Simulation summary

| Compound | System | Theory | Remark | Energy barrier for the surface reaction from the adsorbed initial state [eV] |
|---|---|---|---|---|
| Ru(acac)3* → Ru(CH3C(O)CHC(CH2)O)(acac)2* + H* on Ru(10-11) | acac: acetylacetonate | rev-vdW-DF2 | this method missed its lab check; close to its periodic image, so may depend on the cell's size; the barrier may be far too high, as the path may not begin at the reactant's lowest pose | 0.48 |
| SiHCl2(ads) → SiCl2(ads) + H(ads) on the Mo(110) surface | - | RPBE//rev-vdW-DF2 | further bonds break past the saddle | 0.12 |